LDA predicts that the (110) surface of Hf2ZnIn in P4/mmm, no. 123 (d_slab = 6.4 Å) has an electron work function of 4.1 eV.